* amorphous InGaZnO4 (cooled at 270 K/ps), Ga atom (neighbours O at 1.82, 1.82, 1.84 and 1.92 Å; nearest metal In at 3.01 Å; 5.07 Å from the defect) at an O vacancy holding one H (charge 0; as H on metal; the missing O was bonded to 2 In and 2 Zn; nearest metals Zn at 1.9 Å, In at 2.0 Å, In at 2.5 Å, Zn at 2.8 Å and In at 3.5 Å): DFT-r2SCAN (remark: not checked against measurements; a learned potential made the glass; this method's Ga and In couplings were 30 to 70% too small in two measured radicals; the isotropic part lacks core polarization; this form is never the stable one in HSE06) Ga-69 isotropic HFCC 28.5 MHz, ⁶⁹Ga hyperfine tensor eigenvalue closest to zero 26.8 MHz, principal ⁶⁹Ga hyperfine coupling constant of intermediate magnitude 27.4 MHz, principal ⁶⁹Ga HFCC (largest in magnitude) 31.2 MHz
* amorphous Ga2O3 (a-Ga2O3), Ga atom (neighbours O at 1.83, 1.86 and 1.91 Å; nearest metal Ga at 3.06 Å; 1.82 Å from the defect) with the most spin in its sphere at an O vacancy (charge +1; the missing O was bonded to 3 Ga; nearest metals Ga at 1.8 Å, Ga at 2.1 Å, Ga at 3.0 Å, Ga at 3.2 Å and Ga at 3.3 Å): LAK on r2SCAN geometries (remark: not checked against measurements; a learned potential made the glass; the isotropic part lacks core polarization; this form is never the stable one in HSE06) Ga-69 isotropic HFCC 3475 MHz, ⁶⁹Ga hyperfine tensor eigenvalue closest to zero 3387 MHz, principal ⁶⁹Ga hyperfine coupling constant of intermediate magnitude 3390 MHz, principal ⁶⁹Ga HFCC (largest in magnitude) 3648 MHz